First-principles data

Within RPBE on rescaled rev-vdW-DF2 geometries, inward diffusive transport of S at the mixed Al–Ru termination of RuAl(110) (1.3 S nm⁻², initial state: lowest-energy site ≤ 2.15 Å deep, final state: lowest-energy site 2.15–4.3 Å deep) (remark: not checked against measurements; metastable, as a structure with a displaced host atom lies over 1 eV lower; the saddle leads to a state with a displaced host atom; not the effective barrier, as the route passes a lower minimum that would trap the atom) is found to have a transition-state energy relative to the initial state, excluding zero-point energy of 0.08 eV.
inward hopping of P at the Si termination of TaSi2(10-12) (1.0 P nm⁻², initial state: lowest-energy site ≤ 2.15 Å deep, final state: lowest-energy site 2.15–4.3 Å deep) was studied in BEEF-vdW on rescaled rev-vdW-DF2 geometries (remark: not checked against measurements; a host atom moved far off its site; metastable, as a structure with a displaced host atom lies over 1 eV lower; a lower route may have been missed; the saddle leads to a state with a displaced host atom; not the effective barrier, as the route passes a lower minimum that would trap the atom), where its transition-state energy relative to the initial state, excluding zero-point energy equals 1.25 eV.